DFT results

At the RPBE level, Ru substituting for Al at the coincidence interface of RuAl(110) with O-terminated α-quartz SiO2(0001) (one antisite atom per 1.26 nm², matched at 10:6 surface cells, rotated by 0°, SiO2 strained by 1.1% and -1%) (remark: the same calculation in r2SCAN missed its lab check; an idealized interface, with no sites tried inside the SiO2; the partner has distorted; the host has moments that may be an artifact; the interface was relaxed in a higher electronic state; the conductor would break within itself first; the fracture surfaces are metastable; the bare oxygen-rich face may have a lower form) shows a Rice-Wang change in the work of separation per antisite atom (negative if embrittling) (antisite atom on the RuAl fracture surface) of -0.48 eV.